Simulation summary

crystal; symmetry; functional; remark; volume [Å^3/atom]
oxygen; Cmcm; r2SCAN+D3(BJ); doubtful; 11.6
Ni4PtAl5; P4/mmm; r²SCAN; -; 12.3